r2SCAN meta-GGA run on Ag2Al2S2TeSe (P1, triclinic), P1-ordered, unlike-pair fraction 58% finished: energy difference ΔE with respect to the P1 arrangement having 67% dissimilar-atom pairs = 74.36 meV atom⁻¹
r2SCAN meta-GGA run on AgCuGa2Te3Se (Cm) finished: energy difference ΔE with respect to the P1 arrangement having 67% dissimilar-atom pairs = 17.87 meV atom⁻¹
DFT (PBEsol) run on MgIn2SeSTe2 (P1, triclinic), P1-ordered, unlike-pair fraction 50% finished: energy difference ΔE with respect to the P1 arrangement having 67% dissimilar-atom pairs = 14.98 meV atom⁻¹